DFT results

Ta₂CN (space group P6̄m2, #187), (112̄0) face, 4.5 Å thick film | DFT (r2SCAN) | density of electronic states g(E) within roughly 0.2 eV on either side of the Fermi level 0.681 states/eV per atom
WMoC₂ (space group Imm2, #44) | hybrid DFT (HSE06) | density of electronic states g(E) within roughly 0.2 eV on either side of the Fermi level 0.130 states/eV per atom
Ba2YS3, (10-10) film, about 14 Å thick (on the ordered crystal's own axes) | DFT-PBEsol | density of electronic states g(E) within roughly 0.2 eV on either side of the Fermi level 0.324 states/eV per atom
C40 NbSi₂, (0001) face, 11.0 Å thick film | DFT (LDA) | density of electronic states g(E) within roughly 0.2 eV on either side of the Fermi level 0.775 states/eV per atom
TaRhCoZn (space group I4̄m2, #119) | hybrid DFT (HSE06) | density of electronic states g(E) within roughly 0.2 eV on either side of the Fermi level 0.262 states/eV per atom | ⟨vF⟩ 7.102 10⁵ m/s
LaIrRhSnP (space group P4/nmm, #129), (100) face, 6.2 Å thick film | HSE12 | density of electronic states g(E) within roughly 0.2 eV on either side of the Fermi level 0.294 states/eV per atom
Cu4MnTe4 (space group I-42m) | BEEF-vdW | density of electronic states g(E) within roughly 0.2 eV on either side of the Fermi level 0.404 states/eV per atom | spin polarization near the Fermi level 42.59 % | highest spin magnetic moment among all atomic sites 3.524 μ_B
VPd₃ (space group P6₃/mmc, #194), (0001) face, 4.4 Å thick film | PBEsol+SOC | density of electronic states g(E) within roughly 0.2 eV on either side of the Fermi level 1.255 states/eV per atom | highest spin magnetic moment among all atomic sites 1.405 μ_B | maximum absolute m_orb over all atomic sites 0.026 μ_B